[GGA-PBEsol] tetragonal CrPt (P4/mmm), -2% uniaxial deformation along [001]: mean transverse strain = 0.596 %